DFT results

We ran WC on BaPdSnSi2 in I4mm and found that its E_form is -0.55 eV atom⁻¹.
When HfTaPdSb3 in I212121 is calculated with DFT (LDA), the E_form is -0.35 eV atom⁻¹.
We ran DFT-r2SCAN on WVC2 in P31m and found that its E_form is 0.00 eV atom⁻¹.
We ran DFT-PBEsol on CaMg2Hg2 in I4/mmm and found that its E_form is -0.38 eV atom⁻¹.